Simulation summary

CdMgSeTe in R3m, at a pressure of 4 GPa | r2SCAN meta-GGA | volume strain εV: -7.534 %
Mo3Nb5 in P4/mmm, at a pressure of 1.5 GPa | r2SCAN meta-GGA | volume strain εV: -0.699 %